Calculated properties

Task: estimate the DFT-r2SCAN result for CN2NbTa2 (No. 38) (remark: doubtful: it includes the strain energy of another functional's geometry).
Answer: mixing energy relative to Ta3CN2 and Nb3CN2 in the Amm2 structure -20.95 meV atom⁻¹